Computed values

According to DFT (r2SCAN), BaIrGe3 (I4mm) (r2SCAN structure) has a ballistic conductance per area (across the (001) plane) of 0.413 ×10¹⁵ S/m², a ballistic conductance per area (across the (100) plane) of 0.318 ×10¹⁵ S/m², a ballistic conductance per area (across the (110) plane) of 0.308 ×10¹⁵ S/m², a ballistic conductance per area (across the (101) plane) of 0.351 ×10¹⁵ S/m² and a ballistic conductance per area (across the (111) plane) of 0.326 ×10¹⁵ S/m².